compound	system	functional	remark	result
amorphous SiO2 surface carrying 4.1 × 10¹⁴ OH/cm²	band of the O-H stretch of hydrogen-bonded OH bonded to Si (the higher in wavenumber of 2 such; one mode per cell) at the reacting site after the step O-H* + Si(nPr)(OMe)3 → O-Si(OMe)3* + C3H8, in-plane cell area of 1.5 nm²	r2SCAN+rVV10	not checked against measurements; one small patch, and a learned potential made the glass; the product may have lower forms	integrated IR absorption intensity per cell, polarised along the surface normal 4.1 km/mol
adsorbate-free Ru(0001)	band of the bend of CH bonded to two C and Ru (mixed with the bend of CH bonded to two C; the 3rd highest in wavenumber of 6 such; 2 modes per cell) at the reacting site before the step C5H5* + H* → CpH (earlier: CpH dissociates at a bond to H), in-plane cell area of 1.0 nm²	rev-vdW-DF2	not checked against measurements	integrated IR absorption intensity per cell, polarised along the surface normal 0.3 km/mol
hydroxylated alpha-Al2O3 (0001) carrying 15.3 × 10¹⁴ bridging OH/cm²	band of the Al-O stretch of O bonded to two Al and Ru (mixed with the bend of CH bonded to two C and Ru; one mode per cell) at the reacting site after the step O-H* + Ru(EtCp)2 → O-Ru(EtCp)* + EtCpH, in-plane cell area of 1.4 nm²	PBEsol	not checked against measurements; the product may have lower forms; rough, from few k-points	in-plane infrared intensity I_x + I_y per cell 200 km/mol
amorphous InGaZnO4 surface carrying 6.9 × 10¹⁴ OH/cm²	band of the umbrella of CH3 bonded to Sn (2 modes per cell) at the reacting site after the step O-SnMe3* + H2O → O-SnMe2(OH)* + CH4 (earlier: SnMe4 binds at O-H and loses Me as CH4), in-plane cell area of 1.2 nm²	r2SCAN+rVV10	not checked against measurements; one small patch, and a learned potential made the glass; the product may have lower forms	integrated IR absorption intensity per cell, polarised along the surface normal 2.0 km/mol
Ge(100)-(2×1) with 0.5 ML OH and 0.5 ML H (one of each on every dimer, OH all on one side of the row)	band of the Ge-O stretch of OH bonded to Ge (3 modes per cell) at the reacting site before the step O-H* + MoO2Cl2 → O-MoO2Cl* + HCl, in-plane cell area of 1.3 nm²	rev-vdW-DF2	not checked against measurements	integrated IR absorption intensity per cell, polarised along the surface normal 68 km/mol
(2×1) reconstruction of clean Si(001)	band of the antisymmetric Si-H stretch of SiH2 bonded to Ge and Si (one mode per cell) at the reacting site after the step Si2H6(g) → Si2H5* + H* (at neighbouring atoms of two dimers in one row (bare Si and bare Ge)), in-plane cell area of 2.4 nm²	r2SCAN+rVV10	not checked against measurements; the product may have lower forms	integrated IR absorption intensity per cell, polarised along the surface normal 0.2 km/mol
bare rutile TiO2(110)	band of the symmetric Mo-O stretch of O bonded to Mo and two Ti (mixed with the Mo-O stretch of O bonded to Mo and Ti; one mode per cell) at the reacting site after the step MoO2Cl2 → MoO2Cl* + Cl*, 1.1 nm² cell	rev-vdW-DF2	not checked against measurements; the product may have lower forms; less sure, as it couples to atoms that were held	integrated IR absorption intensity per cell, polarised along the surface normal 31 km/mol
amorphous Si3N4 surface carrying 4.3 × 10¹⁴ NH2/cm² and 4.3 × 10¹⁴ NH/cm²	band of the symmetric N-H stretch of weakly hydrogen-bonded NH2 bonded to Si (mixed with the symmetric N-H stretch of weakly hydrogen-bonded NH2 bonded to Hf and Si; one mode per cell) at the reacting site after the step N-H* + HfCl4 → N-HfCl3* + HCl, in-plane cell area of 1.2 nm²	PBEsol	not checked against measurements; one small patch, and a learned potential made the glass; the product may have lower forms; rough, from few k-points	in-plane infrared intensity I_x + I_y per cell 130 km/mol
aminated monoclinic-phase HfO2(001) surface with 3.8 nm⁻² bridging NH2 plus 3.8 nm⁻² bridging OH	band of the Hf-N stretch of NH2 bonded to two Hf (one mode per cell) at the reacting site after the step N-H* + MoO2Cl2 → N-MoO2Cl* + HCl, in-plane cell area of 1.1 nm²	rev-vdW-DF2	not checked against measurements; the product may have lower forms; less sure, as it couples to atoms that were held	integrated IR absorption intensity per cell, polarised along the surface normal 0.9 km/mol
adsorbate-free Rh(111)	band of the Mo-F stretch of F bonded to Mo and Rh (the higher in wavenumber of 2 such; one mode per cell) at the reacting site after the step MoF6 → MoF5* + F*, in-plane cell area of 1.0 nm²	rev-vdW-DF2	not checked against measurements; the product may have lower forms	integrated IR absorption intensity per cell, polarised along the surface normal 21 km/mol
adsorbate-free Mo(110)	band of the rock of CH3 bonded to Mo and Si (the 2nd highest in wavenumber of 3 such; 2 modes per cell) at the reacting site after the step SiHMe3 → SiMe3* + H*, in-plane cell area of 1.1 nm²	rev-vdW-DF2	not checked against measurements; the product may have lower forms	integrated IR absorption intensity per cell, polarised along the surface normal 0.1 km/mol
adsorbate-free W(110)	band of the umbrella of CH3 bonded to N (mixed with the antisymmetric deformation of CH3 bonded to Si and W; 2 modes per cell) at the reacting site after the step SiMe3(NMe2) → SiMe3* + NMe2*, in-plane cell area of 1.1 nm²	rev-vdW-DF2	not checked against measurements; the product may have lower forms	integrated IR absorption intensity per cell, polarised along the surface normal 0.5 km/mol
adsorbate-free Ir(111)	band of the antisymmetric Pt-C stretch of CH3 bonded to Pt (2 modes per cell) at the reacting site after the step Pt(MeCp)Me3 → C9H15Pt* + H* (Pt(MeCp)Me3 dissociates at a C-H bond of the ring's methyl), in-plane cell area of 1.0 nm²	rev-vdW-DF2	not checked against measurements; the product may have lower forms	integrated IR absorption intensity per cell, polarised along the surface normal 1.5 km/mol